chlorine-on-oxygen substitutional defect in InGaZnO4 (amorphous, low density, 5.24 g/cm³), O site originally coordinated by two Zn at 2.02 and 2.04 Å and two In at 2.22 and 2.23 Å by r2SCAN (remark: a learned potential made the glass; not checked against measurements; one site in one model) -> energy of reaction of ½Cl2 with the oxygen vacancy of charge 0 to give a filled site of charge +1 (Fermi level at the bottom of the conduction band, negative if energetically favourable) -3.22 eV, energy of reaction of ½Cl2 with the oxygen vacancy of charge +2 to give a filled site of charge +1 (Fermi level at the bottom of the conduction band, negative if energetically favourable) -2.93 eV
Cl on O's site in amorphous Ga-Zn oxide (Ga:Zn = 1:5), at an O site originally bonded to Zn at 1.82 Å, Zn at 2.05 Å, Zn at 2.12 Å, Zn at 2.18 Å by HISS (remark: a learned potential made the glass; not checked against measurements; one site in one model) -> energy of reaction of ½Cl2 with the oxygen vacancy of charge 0 to give a filled site of charge +1 (Fermi level at the bottom of the conduction band, negative if energetically favourable) -2.00 eV, energy of reaction of ½Cl2 with the oxygen vacancy of charge +2 to give a filled site of charge +1 (Fermi level at the bottom of the conduction band, negative if energetically favourable) -3.02 eV
Cl_O defect in a-In-Ga-O (In/Ga = 1/2), avg. over sites by r2SCAN (remark: a learned potential made the glass; not checked against measurements) -> energy of reaction of ½Cl2 with the oxygen vacancy of charge 0 to give a filled site of charge +1 (Fermi level at the bottom of the conduction band, negative if energetically favourable) -1.97 eV, energy of reaction of ½Cl2 with the oxygen vacancy of charge +2 to give a filled site of charge +1 (Fermi level at the bottom of the conduction band, negative if energetically favourable) -1.72 eV
F_O defect in a-In-Zn-O (In/Zn = 1/2), O site originally coordinated by two Zn at 1.95 and 2.03 Å and two In at 2.12 and 2.51 Å by DD-PBE0 (remark: a learned potential made the glass; not checked against measurements; one site in one model) -> energy of reaction of ½F2 with the oxygen vacancy of charge 0 to give a filled site of charge +1 (Fermi level at the bottom of the conduction band, negative if energetically favourable) -4.25 eV, energy of reaction of ½F2 with the oxygen vacancy of charge +2 to give a filled site of charge +1 (Fermi level at the bottom of the conduction band, negative if energetically favourable) -4.53 eV